Be3N2 (P63/mmc), (10-10) surface, 9.8 Å film
functional: HSE06 hybrid DFT
conduction band minimum below the vacuum level: 1.79 eV